Calculated properties

| crystal | space group | case | theory | remark | result |
|---|---|---|---|---|---|
| MgMnBi2S4Cl2 | C2/m | neutral Cl interstitial, 30-atom cell | r2SCAN+rVV10 | not the ground state | total magnetic moment per cell 14 μ_B; maximum local spin moment 4.405 μ_B |
| Cu2In2Sn | C2/c | - | HSE06 | - | calculated energy band gap 0.00 eV |
| NaFe2BiO6 | R3 | neutral Na vacancy, 40-atom cell | HSE06 | - | calculated E_LUMO − E_HOMO 0.000 eV; total magnetic moment per cell 31 μ_B; maximum local spin moment 3.813 μ_B |
| AlFeMn2Nb2 | Cmcm | - | PBEsol | - | formation energy -0.27 eV per atom |
| Au3Zr | Pmmn | (100)-oriented surface, slab thickness = 4.8 Å | HSE06 | - | E_vac − EF 4.45 eV |
| In3O2Sr7 | P2/m | point defect Ge(In) (next to 2 In and 10 Sr), on 1 of 6 sublattice sites | LDA | - | near-Fermi-level density of states (DOS, window half-width ≈ 0.4 eV) 0.414 states/eV per atom |
| F2NP | Cmc2_1 | point defect Mo(P), on 1 of 8 sublattice sites | r2SCAN+D3(BJ) | - | total magnetic moment per cell 1 μ_B |
| CaPPd2Si | I4mm | neutral point defect Si(Pd), supercell of 25 atoms | PBEsol | - | near-Fermi-level density of states (DOS, window half-width ≈ 0.4 eV) 0.361 states/eV per atom |
| Co3Si | P63/mmc | Ga substituting for Si, 1 in 6 | PBEsol | doubtful: the cells may be in different spin or electronic states, so their differences needn't come from the stated change | substitution energy E_sub 1.51 eV |
| Al2S3 | I41md | neutral Al vacancy, 40-atom cell, S-rich | r2SCAN+D3(BJ)-ATM | - | E_f 1.96 eV |
| HLuOSe | P2_1/m | - | r2SCAN | doubtful | direction-averaged hole mass mh (harmonic mean) 0.769 m0 |
| BaCaGa2Si2 | P63/mmc | neutral Ga-on-Si antisite, 36-atom cell, from the pure elements | r2SCAN+SOC | - | E_f -0.21 eV |
| Ta2VSi2 | P4/mbm | - | WC | doubtful: it includes the strain energy of another functional's geometry | formation energy -0.57 eV per atom |
| NbSi4Ti | C2/m | (100)-oriented surface, slab thickness = 20.4 Å | LDA | - | near-Fermi-level density of states (DOS, window half-width ≈ 0.2 eV) 0.533 states/eV per atom |
| Sc2V2O7 | C2/m | (010) surface, 4.4 Å film | r2SCAN+D3(BJ) | - | surface energy 1.69 J m⁻² |
| RbLi2BiCl6 | R-3 | - | EV93 | - | average high-frequency dielectric constant 2.726; long-wavelength refractive index n∞ averaged over polarisation directions 1.651; ne − no -0.152 |
| O6PdPtSe2 | P-1 | - | rev-vdW-DF2 | doubtful: the cell and its end members may not have kept one structure | energy of mixing ΔE_mix (reference states: PdSeO3 and PtSeO3, both in space group P21/m) -1.138 meV per atom |
| A15 AlV3 | - | point defect Hg(Al), on 1 of 8 sublattice sites | r2SCAN | - | near-Fermi-level density of states (DOS, window half-width ≈ 0.4 eV) 1.243 states/eV per atom; spin polarisation of the electronic states near the Fermi level -8.35 %; total magnetic moment per cell 9.813 μ_B; maximum local spin moment 0.334 μ_B |
| CoMo5Ta6 | Immm | - | WC | doubtful: it includes the strain energy of another functional's geometry | formation energy -0.18 eV per atom |
| Mo2S7Sn2Te | Cm | point defect Ta(Mo), on 1 of 6 sublattice sites | PET-OMat-S (machine-learned potential) | - | substitution energy E_sub -1.00 eV |
| chalcopyrite CuInS2 | I-42d | Li substituting for Cu, 1 in 8 | HSE06 | doubtful: it includes the strain energy of another functional's geometry | substitution energy E_sub -1.73 eV |
| Sc2TiMnSi2 | P-4m2 | neutral H interstitial, 24-atom cell | LDA | - | near-Fermi-level density of states (DOS, window half-width ≈ 0.4 eV) 0.776 states/eV per atom; spin polarisation of the electronic states near the Fermi level -2.69 %; total magnetic moment per cell 4.015 μ_B; maximum local spin moment 1.885 μ_B |
| MoPd4 | R-3m | (10-11)-oriented surface, slab thickness = 9.5 Å | HSE03 | - | E_vac − EF 4.66 eV |
| Al2Ti | P6_3/mmc | (10-10)-oriented surface, slab thickness = 4.4 Å | HSE06 | - | near-Fermi-level density of states (DOS, window half-width ≈ 0.2 eV) 0.547 states/eV per atom |
| GaPt3Si4Sr2 | P-4m2 | neutral point defect Ga(Si) (site 3 of 3), supercell of 30 atoms | r2SCAN | - | near-Fermi-level density of states (DOS, window half-width ≈ 0.4 eV) 0.348 states/eV per atom |
| Ca2MgZn3 | P63/mmc | Ag substituting for Mg, 1 in 6 | LDA | doubtful: it includes the strain energy of another functional's geometry | substitution energy E_sub -0.51 eV |
| PdPtSi | Amm2 | (010)-oriented surface, slab thickness = 9.3 Å | r2SCAN | doubtful: the cells may differ in a second way, such as a distortion that only some of them made, so their differences needn't come from the stated change | E_vac − EF 4.79 eV |
| Mg2YSi2 | P4/mmm | neutral Y vacancy, 30-atom cell, from the pure elements | LDA | doubtful: it includes the strain energy of another functional's geometry | E_f 3.63 eV |
| Cd2SSe5Zn4 | Cm | point defect Hg(Zn) (site 4 of 4), on 1 of 12 sublattice sites | PET-MAD-S 1.6 (machine-learned potential) | - | substitution energy E_sub 1.36 eV |
| Al2Ru | I4/mmm | point defect Hf(Ru), on 1 of 9 sublattice sites | mBEEF | doubtful: it includes the strain energy of another functional's geometry | substitution energy E_sub 3.81 eV |
| SnPt4Se10 | P-3m1 | - | rVV10 | - | near-Fermi-level density of states (DOS, window half-width ≈ 0.4 eV) 0.263 states/eV per atom |
| BaThSb2 | R-3m | (11-20) surface, 9.2 Å film | HSE06 | doubtful: it includes the strain energy of another functional's geometry | surface energy 0.79 J m⁻² |